DFT results

At the revPBE level, a (110) slab of tetragonal YCaAsS in P4/mmm (11.4 Å slab) (remark: doubtful: it includes the strain energy of another functional's geometry) shows a γ_surf of 0.47 J m-2. In experiments on the (110) surface of GaAs (F-43m), the surface energy is 0.86 J/m² (zinc-blende, (110) face). At the PET-MAD-S 1.6 (machine-learned potential) level, a (110) slab of GaAs (gallium arsenide) (18.3 Å slab) shows a γ_surf of 0.67 J m-2. At the r²SCAN level, a (100) slab of tetragonal Ru2SrAs2 in I4/mmm (8.3 Å slab) (remark: doubtful: it includes the strain energy of another functional's geometry) shows a γ_surf of 1.49 J m-2. At the PBE level, a (100) slab of tetragonal SnSiO4 in I-4 (5.3 Å slab) shows a γ_surf of 0.57 J m-2.